Simulation summary

Within PBEsol, Mg on Nb's site at the 1/2⟨111⟩ screw dislocation in Nb (Im-3m) (Burgers vector 1/2⟨111⟩, line along ⟨111⟩, one defect per 8.5 Å of line) is found to have a bulk value of the shortest Mg bond length of 2.87 angstrom and a q_Löwdin(Mg), bulk of 1.16 e.